Computed values

According to PET-MAD (a learned potential), a Σ7(123) grain boundary in Mo with O in hole 1 has a segregation energy per defect of -2.56 eV, a grain-boundary energy γGB of -0.462 J m⁻² and an excess volume of 0.425 Å.
According to PET-MAD (a learned potential, unrelaxed), a-Ti₀.₅₀Si₀.₅₀/Si interface model 14 with In_Si in plane 3 (site 4, 4 Si in the first shell) has a segregation energy relative to the bulk of -0.455 eV.